| Compound | Symmetry | Functional | Result | experimental value |
|---|---|---|---|---|
| RbCu(OH)<sub>4</sub> | #38 | HSE06 | theoretical smallest direct gap 3.38 eV | - |
| CuMgGaSe<sub>3</sub> | #9 | rev-vdW-DF2 | theoretical smallest direct gap 0.35 eV | - |
| cubic perovskite RbPaO<sub>3</sub> | - | r²SCAN | theoretical smallest direct gap 3.58 eV | - |
| LiSiO(OH)<sub>3</sub> | #7 | HSE06 | theoretical smallest direct gap 7.23 eV | - |
| Gd<sub>2</sub>MgZrO<sub>6</sub> | #14 | HSE06 | theoretical smallest direct gap 6.28 eV; D<sub>calc</sub> 7.02 g cm⁻³; energy relative to competing phases 39 meV per atom | - |
| ZrTi3O8 | C222 | HSE06 | theoretical smallest direct gap 3.78 eV; theoretical band gap with SOC 3.78 eV | - |
| Lu2Mn3O6 | P-1 | HSE06 | theoretical smallest direct gap 2.89 eV | - |
| TlGeSbO6 | P312 | r²SCAN | theoretical smallest direct gap 1.39 eV | - |
| KAg<sub>2</sub>VO<sub>4</sub> | #140 | HSE06 | theoretical smallest direct gap 3.15 eV | - |
| LiTeOF<sub>5</sub> | #1 | HSE06 | theoretical smallest direct gap 4.81 eV; theoretical band gap with SOC 4.81 eV | - |
| cubic double perovskite Sr<sub>2</sub>AlNbO<sub>6</sub> | - | HSE06 | theoretical smallest direct gap 4.61 eV; D<sub>calc</sub> 5.54 g cm⁻³; energy relative to competing phases -30 meV per atom | - |
| K<sub>2</sub>BaSiTe<sub>4</sub> | #114 | HSE06 | theoretical smallest direct gap 1.90 eV; theoretical band gap with SOC 1.79 eV | - |
| RaTa<sub>2</sub>Se<sub>4</sub> | #57 | HSE06 | theoretical smallest direct gap 0.94 eV; theoretical band gap with SOC 0.60 eV | - |
| La<sub>2</sub>Se<sub>3</sub> | #167 | HSE06 | theoretical smallest direct gap 3.21 eV; theoretical band gap with SOC 3.02 eV; D<sub>calc</sub> 5.10 g cm⁻³; energy relative to competing phases 71 meV per atom | La2Se3 (I-43d): band gap = 2.3 eV, density = 6.32 g/cm³ |
| Li<sub>2</sub>ScHfN<sub>3</sub> | #160 | HSE06 | theoretical smallest direct gap 3.26 eV; theoretical band gap with SOC 2.40 eV | - |
| Na<sub>3</sub>InGa<sub>2</sub>O<sub>6</sub> | #12 | HSE06 | theoretical smallest direct gap 4.56 eV; theoretical band gap with SOC 4.45 eV | - |